Calculated properties

Compound; Space group; Case; Theory; Result
Sc2WFeOs4B2; P4/mbm; -; r2SCAN meta-GGA; average volume per atom 13 Å³/atom
Nb2SeS2; No. 2; -; r²SCAN+rVV10; magnetic moment per atom 0.0 Bohr magnetons per atom
RuAuO2; No. 36; -; r2SCAN meta-GGA; magnetic moment per atom 0.0 Bohr magnetons per atom
CaBaGeTe4; No. 82; -; r2SCAN meta-GGA; high-frequency dielectric constant ε_∞ (r2SCAN) 7.56
MgGa2SiAs4; P-42m; -; r²SCAN+rVV10; bulk modulus K 70 GPa
GaMn4V2Nb; No. 139; -; r2SCAN meta-GGA; "largest local moment 2.78 μB; magnetization 0.44 T; unsigned degree of spin polarisation at E_F 67 %"
Ca2Mg2OF6; Fd-3m; -; r2SCAN meta-GGA; bulk modulus K 98 GPa
ZrRa2O4; No. 14; -; HSE06 hybrid DFT; magnetic moment per atom 0.0 Bohr magnetons per atom
IrMnB; No. 6; -; r2SCAN meta-GGA; bulk modulus K 202 GPa
MnY4N5; No. 47; -; r2SCAN meta-GGA; "mass density 5.85 g/cm³; energy relative to competing phases 65 meV atom⁻¹; cohesion energy 5.98 eV atom⁻¹; total density of states (TDOS) at E_F 0.17 per eV per atom"
AlCoO3; No. 161; temperature: 800; PET-MAD corrected by r²SCAN+U, by classical dynamics; average linear CTE (300–800 K, MD with a DFT-corrected MLIP) 8.5 ppm/°C
Hf2Nb2Fe4Ge3Si4; I4/mmm; -; r2SCAN meta-GGA; "largest local moment 1.95 μB; energetic preference for ferromagnetism over the lowest-lying alternative ordering -42 meV per magnetic atom"
CuAl2-type dimanganese boride; -; (101) face; r2SCAN meta-GGA; WF 4.1 eV
Ni17Ba2; No. 166; -; r2SCAN meta-GGA; magnetic moment per atom 0.5 Bohr magnetons per atom
Ba3Fe2Sc2GePO5; I4mm; -; r2SCAN meta-GGA; "shear modulus 52 GPa; elastic modulus 130 GPa"
Al2BeLa4SiO12; No. 139; -; HSE06 hybrid DFT; formation energy from the elements -3.3 eV atom⁻¹